DFT results

Within PET-OMAD-S (machine-learned potential), GeSSe [Cc] is found to have a volume of 25 Å3/atom. Mg2PtPd [Fm-3m] (-0.5% uniaxial strain along [111]) was studied in r2SCAN, where its lattice constant a equals 6.279 Å, its ρ equals 9.395 g/cm^3, its average nearest-neighbor distance equals 2.707 Å, its shortest Pt–neighbor distance in the first coordination shell equals 2.708 Å, its longest Pt–X distance (X = first-shell neighbor) equals 2.722 Å and its mean strain normal to the load axis equals 0.119 %. Pb2TiNbO6 [P4/mmm] was studied in r2SCAN, where its near-Fermi-level density of states (DOS, window half-width ≈ 0.2 eV) equals 0.248 states/eV per atom. Sm6Co2Sn [Immm, No. 71] was studied in PBE, where its volume equals 27 Å3/atom. Within HSE06@PBE, NaLiB2O4 [I-4, No. 82] (at 6 gigapascals) is found to have a calculated E_g (direct) of 9.013 eV. Within EAM (force field), TiCu [P4/nmm, No. 129] ((001) biaxial strain, ε = -3%) is found to have a lowest optical phonon frequency at Γ (imaginary shown as negative) of 167.1 cm-1. BaCo2CN [Fmmm] was studied in MACE-MPA-0 (machine-learned potential), where its volume equals 17 Å3/atom. Cd2LaTaN4 [I-4m2, No. 119] (at 3 gigapascals) was studied in PBE, where its calculated E_g equals 0.0 eV. Cd2Hg2S3Te [P3m1, No. 156] was studied in PBEsol, where its enthalpy of formation equals -0.3 eV atom⁻¹. Within LDA, Fe2S3 [R-3c] is found to have a volume of 13 Å3/atom. WMoP3As [Cm, No. 8] was studied in PBEsol, where its volume equals 15 Å3/atom. NdRh3C [Pm-3m] (+1.5% biaxial strain in the (001) plane) was studied in PET-OMat-S (machine-learned potential), where its volume equals 15 Å3/atom. Within PBE, CsLaBi2O7 [P4/mmm, No. 123] is found to have a volume of 18 Å3/atom. Within MS2, ZrTiO4 [P21212, No. 18] (remark: doubtful: it includes the strain energy of another functional's geometry) is found to have an enthalpy of formation of -3.4 eV atom⁻¹. As measured, ZrTiO4 (Pbcn) has a formation enthalpy of -2024.1 kJ/mol (298 K). Within Stillinger-Weber (force field), Hg7ZnSe3Te5 [R3m, No. 160] is found to have a volume of 31 Å3/atom. Within LDA, Al4NPAs2 [Pmm2] is found to have a near-Fermi-level density of states (DOS, window half-width ≈ 0.2 eV) of 0.205 states/eV per atom.